According to PET-OMat-S (machine-learned potential), a nickel atom occupying a cobalt lattice site in Hf2CoGe2 (#65) (1/6 substitution) has a substitution energy of -0.08 eV.